DFT results

1. Ti₅CN₄ (I4/mmm, No. 139): DFT (PBEsol) density of states within about 0.4 eV of the Fermi level 0.380 states/eV per atom
2. Ti₃Co₃Ge₂Si (P6̄2m, No. 189), ruthenium atom occupying a cobalt lattice site, 11.1% Ru-doped: DFT (PBEsol) lattice constant a 6.169 Å, lattice constant c 3.601 Å, mean distance from the doped site to its 12 nearest neighbours 2.662 Å, change in volume per atom 1.205 %